PBE predicts that InBSb2 (P-4m2) (+1% biaxial strain in the (001) plane) has an ε_⊥ (normal to the (001) plane) of -0.828 %. PBEsol gives Hf4CrCN4 (#160) (same cell size and shape as Hf4TiCN4) a net magnetization of 0.23 Bohr magnetons per atom.